Simulation summary

Calculations on the band of the bend of CH bonded to two C (the 5th highest in wavenumber of 8 such; one mode per cell) at the reacting site after the step O-H* + SiPh(OMe)3 → O-SiPh(OMe)2* + MeOH on α-cristobalite SiO$_2$(101) slab bearing 4.9 single silanols (≡Si-OH) per square nanometer of surface (slab model with a cell area of 1.6 nm²) with r2SCAN+rVV10 (remark: not checked against measurements; the product may have lower forms) yield an IR intensity per cell with the field normal to the surface of 0.2 km/mol.